First-principles data

Formula  Symmetry  Case  Functional  Result  observed
Al2CuNi  Cm, no. 8  -  WC  DOS within ~0.2 eV of E_F 0.233 states/eV per atom; average electron speed at the Fermi level 8.295 10⁵ m/s  -
Pt2ZrS2Te4  P3m1, no. 156  +2.25% biaxial strain in the (0001) plane  rVV10  DOS within ~0.2 eV of E_F 0.502 states/eV per atom; energy difference ΔE with respect to the unstrained lattice 8.985 meV per atom; mean in-plane stress σ_∥ (positive = tensile) 2.519 GPa  -
AuAgPd2Sc2  Amm2, no. 38  -  r2SCAN meta-GGA  DOS within ~0.2 eV of E_F 0.564 states/eV per atom  -
Nb3AsP2  P-6m2, no. 187  -  HSE06 hybrid DFT  DOS within ~0.2 eV of E_F 0.148 states/eV per atom; Hill-averaged shear modulus G_H 124.4 GPa; VRH Young's modulus 308.1 GPa; elastic stiffness coefficient c11 283.0 GPa; elastic stiffness coefficient c12 115.5 GPa; elastic stiffness coefficient c13 148.3 GPa  -
Zr2NbC  Cmcm, no. 63  +3% biaxial strain in the (010) plane, other dimensions held  mBEEF  DOS within ~0.2 eV of E_F 0.899 states/eV per atom  -
ordered Sr0.5Ca0.5PtGa  P-3m1, no. 164  on the lattice of SrYPt2Ga2  LDA (VWN)  DOS within ~0.2 eV of E_F 0.587 states/eV per atom  -
Hf2Mo  Cmcm  +2% uniaxial strain along [010], other dimensions held  LAK  DOS within ~0.2 eV of E_F 1.059 states/eV per atom  -
PbCo2Sc  Fm-3m, no. 225  -  rMS-RPBEl  DOS within ~0.2 eV of E_F 0.661 states/eV per atom; average electron speed at the Fermi level 3.355 10⁵ m/s; spin polarisation near the Fermi level -19.49 %; highest spin magnetic moment among all atomic sites 0.967 μB  -
ordered PdIn0.5Al0.5  Fm-3m, no. 225  -  TPSS  DOS within ~0.2 eV of E_F 0.315 states/eV per atom; energy difference ΔE with respect to the P4/mmm phase 65.40 meV per atom  -
Zr2N2Te  P63/mmc, no. 194  +2% biaxial strain in the (0001) plane  MS-PBEl  DOS within ~0.2 eV of E_F 0.080 states/eV per atom; energy difference ΔE with respect to the unstrained lattice 10.18 meV per atom; mean in-plane stress σ_∥ (positive = tensile) 4.919 GPa  -
AlGaMg  Imma, no. 74  -  r2SCAN-L  DOS within ~0.2 eV of E_F 0.358 states/eV per atom  -
Rh3Si  I4/mcm, no. 140  -  r2SCAN meta-GGA  DOS within ~0.2 eV of E_F 0.785 states/eV per atom  -
Y2Ru3Ni  R-3m  -  DFT-LDA  DOS within ~0.2 eV of E_F 0.688 states/eV per atom  -
Al3Nb2Hf2  P6/mmm, no. 191  on the lattice of Hf2Zr2Al3  BLYP  DOS within ~0.2 eV of E_F 0.875 states/eV per atom  -
Hf2GaSb3  P-4m2  -  HSE06 hybrid DFT  DOS within ~0.2 eV of E_F 0.289 states/eV per atom  -
RuRh2  Immm, no. 71  -  r2SCAN-L  DOS within ~0.2 eV of E_F 0.985 states/eV per atom; average electron speed at the Fermi level 4.730 10⁵ m/s  -
ordered GaP0.25Sb0.75  P3m1, no. 156  -  r2SCAN+SOC  DOS within ~0.2 eV of E_F 0.028 states/eV per atom  -
RuCuAg2  P4mm, no. 99  -  DFT-LDA  DOS within ~0.2 eV of E_F 0.952 states/eV per atom; average electron speed at the Fermi level 3.453 10⁵ m/s  -
A15 AuTa3  -  -  rSCAN  DOS within ~0.2 eV of E_F 1.388 states/eV per atom  -
SnZnCd  P63mc, no. 186  -  DFT (PBEsol)  DOS within ~0.2 eV of E_F 0.385 states/eV per atom; direction-averaged Drude plasma frequency 7.081 eV; ħω_p,ab 7.233 eV; Drude plasma energy ħω_p along the c axis 6.767 eV; bulk resistivity × MFP, directional mean 10.51 10⁻¹⁶ Ω m²; basal-plane ρλ 10.30 10⁻¹⁶ Ω m²  -
L10 NiFe  P4/mmm  +1.2% shear strain between [001] and [100]  MS1  DOS within ~0.2 eV of E_F 0.602 states/eV per atom; average electron speed at the Fermi level 5.106 10⁵ m/s; spin polarisation near the Fermi level -48.59 %; highest spin magnetic moment among all atomic sites 2.794 μB; energy difference ΔE with respect to the unstrained lattice 0.512 meV per atom; τ 1.245 GPa  unstrained Fe0.5Ni0.5 (alloy, Fm-3m): ordered moment 2.54 μB (single crystal, for Fe, 300 K, disordered, neutron scattering)
PtSe2  R-3m, no. 166  at 2 GPa  DFT-LDA  DOS within ~0.2 eV of E_F 0.115 states/eV per atom  -
RuZrSe  F-43m, no. 216  on the lattice of ZrRuTe  DFT-LDA  DOS within ~0.2 eV of E_F 0.297 states/eV per atom; average electron speed at the Fermi level 2.512 10⁵ m/s  -
PtPdAgSb  F-43m  -  r2SCAN meta-GGA  DOS within ~0.2 eV of E_F 0.382 states/eV per atom; average electron speed at the Fermi level 7.661 10⁵ m/s  -